{"formula": "4H-SiC (P63mc) with Ti on 6.25% of the Si sites (3.0×10²¹ cm⁻³)", "case": "periodic array of neutral dopants, site beside 4 C (quasi-cubic), at the undoped r2SCAN lattice, site symmetry 3m", "xc": "r2SCAN", "remark": "not checked against measurements; another form is close in energy, and other methods may prefer it", "lattice strain along c if the cell were freed [%]": 0.461, "lattice strain perpendicular to c if the cell were freed [%]": 0.606, "linear lattice strain per dopant density [Å³]": 1.84, "theoretical change in the band gap from the dopants' lattice strain alone [eV]": 0.008}
{"formula": "the reactant complex of the gas-phase protolysis MoO2F2 + (CH3)3CNH2 → MoO2((CH3)3CNH)F + HF", "case": "singlet", "xc": "ωB97X-D3(BJ)", "H-F distance (bond that the reaction forms) [Å]": 2.28, "H-F Mayer bond order (bond that the reaction forms)": 0.00}